Simulation summary

At the r²SCAN on HSE06 geometries level, Ni at an interstitial site paired with substitutional Al in Si-I (charge 0, spin 1/2, about Cs symmetry, nucleus: Si with 4 Si at 2.34 to 2.36 Å, 4.51 Å from the atom with the most spin, mean of 2 alike) shows a site spin magnetisation (Voronoi-cell integration) of 0.021 electrons.